DFT results

## w-aluminum nitride, substitutional chromium impurity at the aluminum site, charge 0, spin 3/2, about Cs symmetry, nucleus: Al with 4 N at 1.89 to 1.90 Å, 3.11 Å from the atom with the most spin, mean of 2 alike
DD-PBE0 on HSE06 geometries results
remark: the isotropic part lacks core polarization
isotropic component of the aluminum-27 hyperfine interaction: 6.10 MHz
²⁷Al anisotropic hyperfine constant b (A∥ = a + 2b): 0.77 MHz

## α-aluminium oxide, complex of a substitutional yttrium impurity at the aluminum site and a substitutional fluorine impurity at the oxygen site, charge 0, spin 1/2, about C1 symmetry, nucleus: Al with 5 O at 1.78 to 2.11 Å, 2.73 Å from the atom with the most spin
DD-PBE0 on HSE06 geometries results
remark: this charge is never the stable one; the isotropic part lacks core polarization
isotropic component of the aluminum-27 hyperfine interaction: 722 MHz
²⁷Al anisotropic hyperfine constant b (A∥ = a + 2b): 33.1 MHz